DFT results

Crystal  Space group  Method  Formation energy per atom [eV/atom]
CuInSi2As4  I-4  r2SCAN+rVV10  -0.17